DFT-PBEsol predicts that cubic CsRbPdCl6 (#216) has a calculated energy band gap of 1.28 eV.
HSEsol gives the tetragonal CdSiBi2(110) surface (#122) (9.2 Å slab) a VBM depth below vacuum of 4.55 eV.
PBE+D3(BJ) predicts that MoSeTe (P63mc) (remark: without LO-TO splitting) has a top zone-centre optical mode of 321 1/cm.
revPBE gives monoclinic HfTa2Nb2C5 (#8) a D(E) averaged from about 0.4 eV below to about 0.4 eV above EF of 0.309 states/eV per atom.
DFT-PBE predicts that cubic double perovskite Sr2AlTaO6 has an atomic volume of 12.1 Å³/atom.
DFT-HSE06 predicts that a neutral S-on-Zr antisite defect (S(Zr)) in a sheet of ZrS2 (calculated in a cell of 36 atoms) has a calculated largest eigenvalue gap in the neighborhood of the Fermi level of 2.123 eV and a calculated E_LUMO − E_HOMO of 2.123 eV.
SevenNet-l3i5 (machine-learned potential) predicts that the hexagonal CdTe(10-10) surface (16.2 Å slab) has a γ_surf of 0.17 J/m².
DFT-PBE predicts that orthorhombic TiMo3N2 (#44) has a calculated energy band gap of 0.00 eV.
DFT (LDA) predicts that a nanosheet of In5GaSe6 (remark: doubtful) has an electron affinity (EA) of 4.63 eV.
PBE0@PBE predicts that GeSi3O8 (Cmmm) has a calculated largest eigenvalue gap in the neighborhood of the Fermi level of 6.329 eV and a calculated E_LUMO − E_HOMO of 6.329 eV.
LAK gives a neutral In self-interstitial (In(i)) in monoclinic In2GeSiO7 (#8) (calculated in a cell of 33 atoms) a calculated largest eigenvalue gap in the neighborhood of the Fermi level of 1.735 eV and a calculated E_LUMO − E_HOMO of 0.000 eV.
HSE06@PBE predicts that a nanosheet of monoclinic ordered Hf0.5Zr0.5S2 (#12) (N = 4 layers) has an electron affinity (EA) of 4.95 eV.